DFT results

[HISS] NiV2F12 [P-1, No. 2], free-standing 2D crystal, 1 ML: ionization potential = 10.8 eV
[LDA+U] uranium oxide selenide (UOSe) [P4/nmm, No. 129], Li_i⁰, simulation box of 24 atoms: density of electronic states g(E) within roughly 0.4 eV on either side of the Fermi level = 0.164 states/eV per atom, spin polarization around the Fermi energy = 89.88 %, net magnetic moment of the simulation cell (spin only) = 16.98 μB, maximum site-projected spin moment = 1.773 μB
[optPBE-vdW] potassium hexafluoroosmate(V) (KOsF6) [R-3, No. 148], (11-20) surface plane, 11.3 Å thick layer (remark: doubtful: it includes the strain energy of another functional's geometry): surface formation energy = 0.2 J/m^2
[rMS-RPBEl] Cu3In2GaSe6 [C2, No. 5], Cd_Cu (site 2 of 4), 1-in-6 replacement (remark: doubtful: it includes the strain energy of another functional's geometry): substitution energy E_sub = 0.2 eV
[DFT-r2SCAN] yttrium triiodide (YI3), Hf_Y in a sheet, 1-in-8 replacement: substitution energy E_sub = 3.2 eV
[DFT-r2SCAN] ordered Ga0.625Al0.375As0.75Sb0.25 [Pm, No. 6], Te_Sb (next to 1 Al and 3 Ga), 1-in-4 replacement: substitution energy E_sub = 0.5 eV
[MS1] ordered CaPd2Sn0.5Ge1.5 [P-4m2, No. 115], As_Ge (4-fold site), 1-in-12 replacement (remark: doubtful: it includes the strain energy of another functional's geometry): substitution energy E_sub = -0.1 eV
[BEEF-vdW] TiTaMoIr [F-43m, No. 216], (110) surface plane, 4.4 Å thick layer: density of electronic states g(E) within roughly 0.2 eV on either side of the Fermi level = 0.876 states/eV per atom
[BEEF-vdW] Ta3W2Mo3 [Immm, No. 71], (100) surface plane, 8.0 Å thick layer: density of electronic states g(E) within roughly 0.2 eV on either side of the Fermi level = 0.841 states/eV per atom
[r2SCAN+SOC] V12Pt3As [Pmmm, No. 47], Vac_V⁰ (site 4 of 5), pure-element reservoirs, 32-atom supercell: E_form = 2.5 eV
[DFT-HSE06] AuSn2Sb [R3m], neutral Sn interstitial, 28-atom cell (remark: doubtful: the cell, or its vacuum, may be too small for this result): density of electronic states g(E) within roughly 0.4 eV on either side of the Fermi level = 0.385 states/eV per atom
[r2SCAN-L] Ru2PtGa4 [I4/mmm]: density of electronic states g(E) within roughly 0.4 eV on either side of the Fermi level = 0.413 states/eV per atom
[PET-OMAD-S (machine-learned potential)] La2WMoC3 [Cm], (010) surface, 8.5 Å film: surface formation energy = 1.7 J/m^2
[DFT-HSE06] Nb6MoRu [I4/mmm, No. 139], (100) surface plane, 6.8 Å thick layer: calculated E_gap = 0.0 eV
[DFT-r2SCAN] Hf4Ni3P8 [P-4m2], Se substituting for P (site 3 of 4), 12.5% Se: density of electronic states g(E) within roughly 0.4 eV on either side of the Fermi level = 0.369 states/eV per atom
[DFT-r2SCAN] tetragonal barium titanium oxide [P4mm, No. 99], Lu_Ba, 1-in-8 replacement: a-axis length = 3.981 Å, c = 4.021 Å, change in cell volume per atom = -1.595 %
[DFT-HSE06] ordered Sn0.25Si0.25Ge0.5 [P3m1, No. 156] (remark: doubtful): density of electronic states g(E) within roughly 0.4 eV on either side of the Fermi level = 0.143 states/eV per atom
[DFT-PBEsol] BaZnSe2 [P42/m]: a-axis length = 7.190 Å, c = 5.284 Å, crystal density = 4.384 g/cm³, average nearest-neighbor distance ⟨dNN⟩ = 2.666 Å, mean bond length at the Se site for 2-fold coordination = 2.487 Å
[DFT-r2SCAN] ordered CuInSe0.5S1.5 [C2, No. 5]: crystal density = 5.018 g/cm³, average nearest-neighbor distance ⟨dNN⟩ = 2.368 Å, a-axis length = 12.57 Å, cell parameter along the b axis = 5.593 Å, c = 5.587 Å, β angle of the conventional unit cell = 116.3 °
[DFT-PBEsol] V2MoMn [Pmma, No. 51]: V/N = 13 A^3/atom
[HISS] dhcp FeH [P63/mmc], (11-20) surface, 3.9 Å film (remark: doubtful: the cells may be in different spin or electronic states, so their differences needn't come from the stated change): density of electronic states g(E) within roughly 0.2 eV on either side of the Fermi level = 0.059 states/eV per atom, spin polarization around the Fermi energy = 10.93 %, maximum site-projected spin moment = 2.940 μB
[DFT (LDA)] CaYO2Cl [C2/m, No. 12]: electron band mass = 0.43 m₀
[SCAN+rVV10] TiMo2Se2Te4 [P3m1, No. 156], Br_Te (site 2 of 4), 1-in-16 replacement: net magnetic moment of the simulation cell (spin only) = 1 μB, maximum site-projected spin moment = 0.190 μB
[r2SCAN+SOC] ZrIrGa5 [P4/mmm], neutral Ir vacancy, 28-atom cell: density of electronic states g(E) within roughly 0.4 eV on either side of the Fermi level = 0.337 states/eV per atom